Formula	Symmetry	System	Theory	Result
alpha-Al2O3	R-3c	-	GGA-PBEsol	Al–O interatomic distance (3 closest O neighbours) 1.86 Å; stretching force constant between aluminum and each of its 3 nearest oxygen atoms 6.4 eV/Å²; interatomic distance r between Al and its 4th–6th closest O atoms 1.97 Å; Al–O stretching force constant for the 4th to 6th nearest O atoms 1.6 eV/Å²
bixbyite indium sesquioxide	#206	aluminum atom occupying an indium lattice site, S6-symmetric In site, charge +2	HSE	shortest Al–O interatomic distance 1.83 Å; distance between Al and its 2nd closest neighboring O atom 1.85 Å; distance between Al and its 3rd closest O neighbor 1.86 Å; Al–O distance (4th nearest O atom) 2.00 Å; Al–O distance (5th nearest O atom) 2.04 Å; Al–O distance (6th nearest O atom) 2.11 Å